Computed values

HISS gives Sn_Zn with added H near the a-Al₂O₃/a-InGaZn₄O₇ interface (2.3 Å into the amorphous InGaZn4O7 from interface 1) (remark: one site in one model; one charge is only metastable; the glass itself may hold the carrier; the same calculation in HSE06 missed its lab check) a (+3/+2) charge transition level above the a-InGaZn₄O₇ VBM of 3.64 eV.

TASK predicts that an O vacancy with added N near the interface of amorphous HfO2 on amorphous InGaZn4O7 (0.2 Å into the amorphous HfO2 from interface 1) (remark: one site in one model; includes a wider rearrangement of the stack; the same calculation in HSE06 missed its lab check) has a (+2/-1) charge transition level above the a-InGaZn₄O₇ VBM of 1.08 eV.